DFT results

C4H4Cl2HgN2O in P21/c, No. 14, pressurized to 6 GPa; r²SCAN+rVV10; computed direct gap E_g,dir: 3.132 eV
GaB4As3PSb in P1, +2% biaxial strain in the (100) plane, other dimensions held; HSE06; computed direct gap E_g,dir: 2.466 eV